With r²SCAN, we obtain for Ti2Rh4Ni2B (I4/mmm) (+2% uniaxial strain along [110], other dimensions held) an average nearest-neighbor distance of 2.145 angstrom, a minimum first-shell distance around Ti of 2.692 angstrom and a first-shell Ti bond distance (max.) of 2.803 angstrom.
Calculations on Li10Zn4O9 (#137) ((001) biaxial strain, ε∥ = +1.5%, ε⊥ = 0) with HSE yield an average nearest-neighbor distance of 1.940 angstrom, a minimum first-shell distance around Zn of 1.989 angstrom and a first-shell Zn bond distance (max.) of 2.021 angstrom.